crystal, space group, case, method, remark, substitution energy [eV]
ordered YSc0.5In0.5N2, No. 160, "indium-site titanium, on 1 of 4 sublattice sites", PET-MAD-S 1.6+D3(BJ) (machine-learned potential), -, -3.3
Ca2Rh4NiB4, Fmmm, "Hf substituting for Ca, 1 in 8", TM, doubtful: it includes the strain energy of another functional's geometry, 0.3
La2GaTe, Cmcm, "Cd substituting for Ga, 1 in 8", PET-OMAD-S (machine-learned potential), -, 0.7
CdBeSe2, No. 33, "selenium-site iodine (site 1 of 2), on 1 of 16 sublattice sites", HSE06, "doubtful: a missing or small moment may come from starting with too little spin, or none", 2.6
PtS, No. 131, "platinum-site cadmium, on 1 of 16 sublattice sites", PET-OMat-S (machine-learned potential), -, 0.1
AlYMg, No. 157, "aluminum-site tin (next to 3 Mg and 6 Y), on 1 of 9 sublattice sites", PET-MAD-S 1.6 (machine-learned potential), -, -1.1
SrH12O6Cl2, No. 150, "chlorine-site tellurium, on 1 of 4 sublattice sites", r²SCAN+D3(BJ), -, 3.6
SnPtLaLi, No. 216, "platinum-site palladium, on 1 of 8 sublattice sites", r²SCAN, -, 0.4
YCaS2, No. 194, "calcium-site strontium, on 1 of 8 sublattice sites", r²SCAN+SOC, doubtful: it includes the strain energy of another functional's geometry, 0.0
La2MgBaO5, No. 71, "barium-site potassium, on 1 of 5 sublattice sites", PBEsol, doubtful: it relaxed to a cell whose proportions differ from the given one's by over 8%, 3.7
ordered Zr0.5Ti1.5Ru, No. 123, "titanium-site tungsten (13-fold site), on 1 of 12 sublattice sites", SCAN, doubtful: it includes the strain energy of another functional's geometry, 1.1
Na2CsH3, No. 71, "sodium-site calcium, on 1 of 18 sublattice sites", PET-OMat-S (machine-learned potential), -, -0.5
La2AsBi, No. 166, "bismuth-site sulfur, on 1 of 7 sublattice sites", r²SCAN+SOC, doubtful: it includes the strain energy of another functional's geometry, -2.3
alpha-LaB3O6, -, "oxygen-site hydrogen (site 1 of 3), on 1 of 36 sublattice sites", HSE06, -, 6.9
GaInNAs, No. 26, "nitrogen-site silicon, on 1 of 8 sublattice sites", MACE-MPA-0+D3(BJ) (machine-learned potential), -, 1.5
Pd3RhHf4, No. 6, "palladium-site nickel (site 2 of 3), on 1 of 12 sublattice sites", PET-OMat-S (machine-learned potential), -, 0.4
NbTiHf2Si8, No. 6, "hafnium-site zirconium (site 1 of 2), on 1 of 4 sublattice sites", HSE06, -, -0.4
Sn6InCuAu4, No. 146, "gold-site lithium (site 1 of 4), on 1 of 8 sublattice sites", PBEsol, -, -0.1
wadsleyite (Mg2SiO4), -, "silicon-site platinum, on 1 of 8 sublattice sites", HSE06, -, 10.9
ordered In0.75Ga0.25Bi, No. 215, "gallium-site aluminum, on 1 of 4 sublattice sites", LDA, doubtful: it includes the strain energy of another functional's geometry, 0.1
Ge3SeTe2, P3m1, "S substituting for Se, 1 in 4", revTPSS, doubtful: it includes the strain energy of another functional's geometry, 0.1
CuNiSc, No. 107, "copper-site platinum, on 1 of 9 sublattice sites", SG4, -, -1.1
Hf2Mn3Fe, R-3m, "Ni substituting for Mn, 1 in 12", HSE06, doubtful: it includes the strain energy of another functional's geometry, -2.1
Mo3Pd13, Amm2, "Pt substituting for Pd (site 1 of 7), 1 in 26", HSE06, -, -0.2